crystal & system & theory & remark & result \\
\hline
clean Cu(111) surface & surface Cu atom (bonded to 9 Cu, and to Si of the adsorbate; level with the adsorbate-free surface's top heavy atom; Cu-Cu 2.48 to 2.55 Å, Cu-adsorbate Si 2.73 Å) beside the adsorbed product of the step SiH2Cl2 → SiH2Cl* + Cl*, 1.14 nm⁻² coverage & RPBE ΔSCF on r²SCAN+rVV10 geometries & its lab check passed, but had no case like this; the product may have lower forms & core-level Cu 2p3/2 binding energy (from the Fermi level, calibrated to one measured line) 932.62 eV; core-level Cu 2p3/2 binding-energy shift (relative to the substrate's own line) -0.19 eV \\
gaseous Al(CH3CH(CH2)CH3)2(CH3) & 10 Pa in 100 Pa of N2 & unimolecular rate theory on r²SCAN-D4//PBE0-D3(BJ) & the same calculation in ωB97M-V missed its lab check on main-group rates & log10 of the total one-step unimolecular decomposition rate in s⁻¹ (100 °C) 0.1; log10 of the total one-step unimolecular decomposition rate in s⁻¹ (200 °C) 2.8; log10 of the total one-step unimolecular decomposition rate in s⁻¹ (300 °C) 4.6; log10 of the total one-step unimolecular decomposition rate in s⁻¹ (400 °C) 5.8; temperature at which the total one-step unimolecular decomposition rate reaches 0.01 s⁻¹ 50 °C \\
gas-phase dissociative electron attachment e⁻ + CF2=CH → CF2⁻ + CH & parent molecule: 2,2-difluorovinyl radical & CCSD(T)//ωB97X-D3(BJ) & not checked against measurements & thermochemical threshold energy at 0 K 4.65 eV \\
an adlayer of Cp on Si-terminated tetragonal WSi2(112) & 1.66 nm² cell & rev-vdW-DF2 & - & work function (0.6 per nm²) 4.36 eV; mean Bader charge per adsorbate (0.6 per nm²) -1.58 e; work function (1.2 per nm²) 4.14 eV; mean Bader charge per adsorbate (1.2 per nm²) -1.62 e; work function (1.8 per nm²) 4.16 eV; mean Bader charge per adsorbate (1.8 per nm²) -1.63 e \\